V_O + N near the interface of o-HfO2(100) on amorphous SiO2, at a depth of 0.7 Å in orthorhombic HfO2, measured from interface 1 by HSE06 hybrid DFT (remark: one site in one model) -> total spin moment in charge state +2 1 μ_B, length of the shortest bond formed by the N atom, with O, charge state +2 1.342 Å, intrinsic atomic orbital (IAO) partial charge of N in charge state +2 -0.32 e, peak single-atom spin from Hirshfeld population analysis, on N, in the +2 charge state 0.55 μ_B